{"compound": "trigonal YOF", "system": "S-for-O substitution (S_{O})", "method": "r²SCAN", "nearest-neighbour S–Y distance, charge state -4 [angstrom]": 2.52, "Δr(S) from the lattice site, q = -4 [angstrom]": 0.32}